First-principles data

Calculations on tetragonal AgRuP (P4/nmm) with DFT-r2SCAN yield a CIE L* of 79, a CIE a* of -6, a color parameter b* of 2 and a CIE 1976 a,b chroma of 6.
Calculations on monoclinic Ti2KBr6 (C2/m) with r2SCAN+U+rVV10 yield a ΔEf of -1.55 eV/atom.
Calculations on cubic SnAs2 (Pa-3) with r2SCAN+rVV10 yield a Sn 5s contribution to N(EF) in states per eV per Sn atom of 0.15, a Sn 5p contribution to N(EF) in states per eV per Sn atom of 0.055, an As 4s contribution to N(EF) in states per eV per As atom of 0.019 and an As 4p contribution to N(EF) in states per eV per As atom of 0.29.
With DFT-r2SCAN, we obtain for orthorhombic Ti2ScN2 (Immm) an unscreened free-electron (Drude) plasma energy of 3.98 eV, a minimum unscreened plasma energy over polarizations of 3.80 eV, a lowest plasmon energy ħω_pl of 6.16 eV, a solar absorptance αs (opaque) of 50 %, a T_vis of a 10 nm film of 33 % and a spectral width of the indefinite-permittivity range of 0.00 eV.